Computed values

## MgCu2O3 (Pmmn)
r2SCAN+rVV10 results
electronic density of states near the Fermi level (within about 0.4 eV): 0.338 states/eV per atom

## Hf3Si2 (P4/mbm)
SOGGA results
electronic density of states near the Fermi level (within about 0.4 eV): 0.645 states/eV per atom

## Sn8Ge3Si5 (Pm), Bi substituting for Sn (site 7 of 8), 1 in 16
N12 results
electronic density of states near the Fermi level (within about 0.4 eV): 0.175 states/eV per atom

## NbMoSe3Te (P-3m1), Sb dopant on a Te site (Sb_Te), 1 in 6
HISS results
electronic density of states near the Fermi level (within about 0.4 eV): 0.316 states/eV per atom

## ZrTa3C4 (R-3m)
LAK results
electronic density of states near the Fermi level (within about 0.4 eV): 0.273 states/eV per atom

## Mg3Ga13 (Amm2), neutral vacancy on the Mg sublattice (V_Mg) (next to 10 Ga and 2 Mg), 32-atom cell
HSE results
remark: doubtful
electronic density of states near the Fermi level (within about 0.4 eV): 0.365 states/eV per atom

## Ca3Pt2In3 (P31m), Ir dopant on a Pt site (Ir_Pt), 1 in 6
GGA-PBEsol results
electronic density of states near the Fermi level (within about 0.4 eV): 0.547 states/eV per atom

## CrCuAl (P4/nmm), Zn dopant on an Al site (Zn_Al), 1 in 8
r2SCAN+SOC results
electronic density of states near the Fermi level (within about 0.4 eV): 0.407 states/eV per atom

## CaYAgCu (F-43m), Zn dopant on an Ag site (Zn_Ag), 1 in 8
HSE results
electronic density of states near the Fermi level (within about 0.4 eV): 0.622 states/eV per atom

## Sr5Pb3F (Fmmm), Sb dopant on a Pb site (Sb_Pb) (9-fold site), 1 in 12
vdW-DF3-opt2 results
electronic density of states near the Fermi level (within about 0.4 eV): 0.549 states/eV per atom

## Zr5Sn3Si (P6_3/mcm), Al dopant on a Si site (Al_Si), 1 in 4
r²SCAN results
electronic density of states near the Fermi level (within about 0.4 eV): 0.575 states/eV per atom

## Nb6WAl (Pm-3), Cd dopant on an Al site (Cd_Al), 1 in 4
r²SCAN results
electronic density of states near the Fermi level (within about 0.4 eV): 0.823 states/eV per atom

## Zr2MoSi6 (C222), neutral vacancy on the Si sublattice (V_Si) (next to 3 Mo, 5 Si and 2 Zr), 36-atom cell
r²SCAN results
electronic density of states near the Fermi level (within about 0.4 eV): 0.334 states/eV per atom

## Cu3Al4 (R-3m), Sn dopant on an Al site (Sn_Al) (next to 6 Al and 6 Cu), 6.25% Sn
optPBE-vdW results
electronic density of states near the Fermi level (within about 0.4 eV): 0.316 states/eV per atom

## SrCaGaSi (Amm2), La substituting for Ca, 1 in 7
HSE results
electronic density of states near the Fermi level (within about 0.4 eV): 0.297 states/eV per atom

## YAl4Sn (F-43m)
r2SCAN+SOC results
electronic density of states near the Fermi level (within about 0.4 eV): 0.544 states/eV per atom